Computed values

Task: estimate the LDA result for the neutral tungsten self-interstitial in WZrS4 (space group P-6m2) (24-atom host supercell).
Answer: density of states within about 0.4 eV of the Fermi energy 0.303 states/eV per atom

Q: What does vdW-DF-cx give for a sheet of VPtSe2Te2 (space group Cm) (1 layer)?
A: The work function φ is 4.61 eV.

Q: What does PBEsol give for ordered Sn0.5Ge0.5 (space group P-3m1)?
A: The E_f is 0.12 eV/atom.

Task: estimate the EAM (force field) result for NiAgCu2 (space group I-4m2).
Answer: softest optical mode frequency at q = 0 (negative if unstable) 126.5 cm⁻¹

Task: estimate the LDA result for a neutral silver vacancy defect (site 1 of 4) in ordered AgCl0.25I0.75 (space group P3m1) (32-atom host supercell) (remark: doubtful).
Answer: total spin moment per cell 0.357 μ_B and maximum atom-resolved spin moment 0.047 μ_B

Q: What does PBEsol give for Ga3Al2AsSb4 (space group Cm)?
A: The a-axis length is 7.415 angstrom, the cell length b is 4.281 angstrom and the unit-cell parameter c is 17.62 angstrom.

Q: What does PBE give for antiperovskite Ni3GaN?
A: The cell volume per atom is 10.8 Å3/atom.

Task: estimate the PBEsol result for Ge3SSeTe (space group P3m1).
Answer: cell volume per atom 21.9 Å3/atom